DFT results

Formula & Space group & Case & Theory & Remark & E$_{f}$,eff (low T, stoichiometric composition) [eV] \\
\hline
Zr$_{2}$Si & #140 & zirconium interstitial & r2SCAN + dilute-defect thermodynamics & not checked against measurements & 6.36 \\
LaSi$_{2}$ & #141 & lanthanum vacancy defect & r2SCAN + dilute-defect thermodynamics & not checked against measurements & 0.78 \\
PdSi & Pnma & Si on Pd's site & r2SCAN + dilute-defect thermodynamics & not checked against measurements & 1.39 \\
Mo$_{3}$Si & #223 & silicon vacancy defect & r2SCAN + dilute-defect thermodynamics & not checked against measurements & 3.03 \\
Al6Re & Cmcm & Re on Al's site, the 8e Al site & PBEsol + dilute-defect thermodynamics & not checked against measurements & 2.21 \\
Zr$_{4}$Al$_{3}$ & #191 & zirconium-on-aluminum antisite & PBEsol + dilute-defect thermodynamics & not checked against measurements & 1.39 \\
Al3Nb & I4/mmm & Al vacancy, the 4d Al site, D022 structure & r2SCAN + dilute-defect thermodynamics & not checked against measurements & 2.44 \\
HfSi$_{2}$ & #63 & hafnium vacancy defect & r2SCAN + dilute-defect thermodynamics & not checked against measurements & 0.61 \\
PtAl & #198 & aluminum interstitial & RPBE + dilute-defect thermodynamics & not checked against measurements; a host atom left its site as it relaxed; may not be converged with the cell's size & 4.31 \\
CoSi & P213 & Co vacancy & r2SCAN + dilute-defect thermodynamics & not checked against measurements & 1.12 \\
CuAl & C2/m & Cu on Al's site, the 4i Al site whose nearest neighbor is Cu at 2.50 Å, cell with β = 125° & r2SCAN + dilute-defect thermodynamics & not checked against measurements & 1.00 \\
Al$_{4}$Ca & #139 & calcium-on-aluminum antisite, the 4d Al site & PBEsol + dilute-defect thermodynamics & not checked against measurements & 3.00 \\